With r2SCAN+rVV10, we obtain for wurtzite GaN co-doped with Mg (8.33% of cation sites) and Ti (8.33% of cation sites) ((0001) film at -2% biaxial strain, one quasi-random Ga40Mg4Ti4N48 cell) (remark: not checked against measurements) a static dielectric constant in the c-plane, strain-clamped of 9.74 and an ε$_{∥}$(0) for E ∥ c at fixed strain of 11.43.
Calculations on the complex formed by a F-on-O substitution and interstitial F in cubic In$_{2}$O$_{3}$ (charge +1, spin 1/2, about C1 symmetry, nucleus: F with 3 In at 2.12 to 2.28 Å and 1 F at 2.41 Å, part of the defect, 4.31 Å from the atom with the most spin) with r2SCAN on HSE06 geometries (remark: in a test radical the isotropic part was over 25% off the all-electron value) yield an isotropic ¹⁹F hyperfine coupling constant of -2.16 MHz and an anisotropic ¹⁹F hyperfine constant b (A∥ = a + 2b) of 1.31 MHz.
With B2GP-PLYP-D3(BJ)//ωB97X-D3(BJ), we obtain for the gas-phase dissociative electron attachment e⁻ + GaF3(SMe2) → GaF3⁻ + Me2S (remark: not checked against measurements) a thermochemical threshold E$_{th}$(0 K) of -0.43 eV.
Calculations on SnO2 (P42/mnm) with Ta on 3.12% of the Sn sites (8.6×10²⁰ cm⁻³) (periodic array of neutral dopants, at the undoped r2SCAN lattice, no spin-orbit coupling) with TASK on r2SCAN geometries (remark: the same calculation in HSE06 missed its lab check) yield a m*$_{opt}$ (electrons) of 0.409 m0 and a Drude plasma frequency of 1.71 eV.